Simulation summary

[rev-vdW-DF2//r2SCAN+rVV10] amorphous HfO2 with 6.7 OH per 100 Å² of surface, reaction O-H* + ZrCp(NMe2)3 → O-Zr(C5H5)(NMe2)2* + HNMe2 (ZrCp(NMe2)3 = (cyclopentadienyl)tris(dimethylamido)zirconium) at a full inhibitor layer of butanethiol (bound by BuSH + OH* → C4H9S* + H2O; 3.3 per nm²), supercell area of 1.19 nm² (remark: not checked against measurements; a surface atom is drawn up, over an unknown barrier; one patch of a glass that a learned potential made): reaction energy to the adsorbed products, relative to the separated reactants = 0.01 eV, reaction energy between isolated reactants and isolated products = 0.28 eV